Simulation summary

We ran r2SCAN+rVV10 on tetragonal Sr2CoOsO6(100) (8.2 Å thin film) and found that its work function is 4.6 eV. We ran LDA on Mg3ZnAl3Ge2(10-10) in P-62m, no. 189 (5.8 Å thin film) and found that its work function is 4.1 eV. We ran HSE06 on BaSrPd2P2(11-20) in P-3m1, no. 164 (4.1 Å thin film) and found that its work function is 2.5 eV. We ran GGA-PBEsol on Ti4Ta4W3(110) in C2/m, no. 12 (13.4 Å thin film) and found that its work function is 4.4 eV. When Ti2VO4(100) in Fdd2, no. 43 (11.8 Å thin film) is calculated with GGA-PBEsol, the work function is 3.9 eV. When MgScHfFe(110) in P4mm, no. 99 (8.6 Å thin film) is calculated with r2SCAN+rVV10, the work function is 3.9 eV. When VTi3C3N(11-20) in R3m, no. 160 (7.5 Å thin film) is calculated with vdW-DF-cx, the work function is 4.0 eV. We ran r2SCAN+rVV10 on V3Zn2N(001) in P4132, no. 213 (8.1 Å thin film) and found that its work function is 4.2 eV. We ran HSE06 on MnPd3Ga2(110) in P4/mmm, no. 123 (8.9 Å thin film) and found that its work function is 4.6 eV. We ran rSCAN on a (111) surface slab of AuGa2 (thickness ~10 Å, Sb replacing the outermost Ga atoms) and found that its work function is 4.3 eV. When Ag3In(0001) in P63/mmc, no. 194 (9.5 Å thin film) is calculated with r2SCAN+D3(BJ)+SOC, the work function is 4.4 eV. When the (110) surface of Hf3Mn2Ag in P4/mmm (6.6 Å film) is calculated with r²SCAN (remark: doubtful), the work function is 4.2 eV. We ran HSE06 on TiPdAl(10-10) in P63/mmc, no. 194 (11.5 Å thin film) and found that its work function is 4.9 eV. When the (11-20) surface of HfZrCS in R3m (10.1 Å film) is calculated with HISS, the work function is 3.5 eV. When CaLaPd4Ga2(11-20) in P-6m2, no. 187 (4.4 Å thin film) is calculated with WC, the work function is 3.1 eV. When alpha-Nb2C(010) in Pnma, no. 62 (6.1 Å thin film) is calculated with GGA-PBEsol, the work function is 3.5 eV. We ran r2SCAN+rVV10 on the (110) surface of Ti3NbRu4 in P4/mmm (10.8 Å film) and found that its work function is 4.6 eV. When Co3Sn4(10-11) in R-3m, no. 166 (10.3 Å thin film) is calculated with GGA-PBEsol, the work function is 4.4 eV. We ran HSE06 on YZrGe(001) in I4/mmm, no. 139 (7.9 Å thin film) and found that its work function is 2.8 eV. We ran PBEsol+D4 on a (010) surface slab of Ga (approximately 12 Å thick) and found that its work function is 4.4 eV. When the (010) surface of La3GaSi in P21/m (4.9 Å film) is calculated with r²SCAN, the work function is 2.8 eV. When Y3Cu4Si2(001) in C2/m, no. 12 (15.3 Å thin film) is calculated with GGA-PBEsol (remark: doubtful: the cells may differ in a second way, such as a distortion that only some of them made, so their differences needn't come from the stated change), the work function is 3.1 eV. We ran HSE06 on Co2Pt3Cu(101) in P4/mmm, no. 123 (7.8 Å thin film) and found that its work function is 4.6 eV. When the (110) surface of Rh3Ni in Pmmm (10.8 Å film) is calculated with LDA, the work function is 5.3 eV. We ran r²SCAN on Pd2P(010) in Cmc21, no. 36 (8.3 Å thin film) and found that its work function is 5.1 eV. We ran GGA-PBEsol on a (001) surface slab of Ag4Cu (~11 Å slab cut parallel to the {103} planes of the tetragonal parent structure) and found that its work function is 4.3 eV. We ran HSEsol on the (110) surface of IrRhCoAl3 in P4mm (4.2 Å film) (remark: doubtful: the k-mesh, or the interpolation on it, may be too coarse) and found that its work function is 4.9 eV. When Pd5Ag(110) in P4/mmm, no. 123 (11.7 Å thin film) is calculated with LDA, the work function is 5.4 eV. We ran r²SCAN on a (111) film of TiRh3 (about 13 Å thick, with Co for the outermost Rh) (remark: doubtful) and found that its work function is 4.8 eV. We ran GGA-PBEsol on Ti4TaRu3Al2(110) in P4mm, no. 99 (8.5 Å thin film) and found that its work function is 4.5 eV. When Ti3W2Zn(110) in P4/mmm, no. 123 (4.5 Å thin film) is calculated with WC, the work function is 4.0 eV. When BiO2(001) in C2/c, no. 15 (9.3 Å thin film) is calculated with r²SCAN, the work function is 6.6 eV.